r2SCAN+rVV10 gives orthorhombic ordered PtSe₀.₅S₀.₅ (space group #69) (remark: doubtful: it includes the strain energy of another functional's geometry) a ΔH_mix relative to PtS (P42/mmc) and PtSe (P42/mmc) of 23.58 meV per atom.